* Sc-Zn-Al compound Sc<sub>3</sub>ZnAl<sub>2</sub> (space group P4/mmm), +3% biaxial strain in the (110) plane: r2SCAN strain perpendicular to the (110) plane -1.159 %
* NbAs (niobium arsenide) (space group I4<sub>1</sub>md), -1% biaxial strain in the (110) plane: r2SCAN strain perpendicular to the (110) plane 0.404 %
* D022 vanadium trialuminide, +1% biaxial strain in the (110) plane: r2SCAN strain perpendicular to the (110) plane -0.228 %
* GeCu<sub>2</sub>O<sub>4</sub> (space group Fddd), +1% biaxial strain in the (110) plane: HSE06 strain perpendicular to the (110) plane -0.756 %
* CaPtSiGe<sub>2</sub> (space group I4mm), +2.4% biaxial strain in the (110) plane: r2SCAN strain perpendicular to the (110) plane -2.543 %
* ordered ZrSi<sub>0.5</sub>Ge<sub>0.5</sub>O<sub>4</sub> (space group I-4m2), -1% biaxial strain in the (110) plane: r2SCAN strain perpendicular to the (110) plane 1.213 %
* BaCaMg (space group I4mm), +2% biaxial strain in the (110) plane: r2SCAN strain perpendicular to the (110) plane -0.796 %
* cobalt zirconium germanide Co<sub>2</sub>ZrGe<sub>2</sub> (space group I4/mmm), -1.6% biaxial strain in the (110) plane: r2SCAN strain perpendicular to the (110) plane 1.180 %